Simulation summary

According to RPBE on r2SCAN geometries, silicon in place of an tantalum atom in amorphous Ta₅₀N₃₂O₁₈ (site-averaged) (remark: not checked against measurements; a learned potential made the glass; some hops don't start from their lowest state; sites were chosen for an easy hop of the host's atom) has a barrier to hop into a neighbouring Ta vacancy of 1.27 eV.

At the rev-vdW-DF2 level, the elementary step *CH₃CH₂C → *CH₃CHC + *H on tetragonal-phase MoSi₂(110) with mixed Mo/Si termination shows a C-H distance in the transition state (breaking bond) of 1.76 Å, a magnitude of the transition state's imaginary frequency (rigid slab) of 652 cm-1, a net Bader charge on the adsorbate in the transition state of -1.68 e and a zero-point correction to the forward barrier of -0.15 eV.